First-principles data

Calculations on SrPbTi$_2$O$_6$ (Fm$\bar{3}$m) with r²SCAN+rVV10 yield a mean atomic volume of 12 A^3/atom.
Calculations on TiNiSi$_2$ (P4/mmm) ((001) biaxial strain, ε = -2%) with PBEsol yield a mean atomic volume of 12 A^3/atom.
Calculations on TiSnS$_4$ (C2/m) with PBE+D3(BJ) yield a mean atomic volume of 20 A^3/atom.
Calculations on In$_2$GaSb$_3$ (Pm) with PBE yield a mean atomic volume of 34 A^3/atom.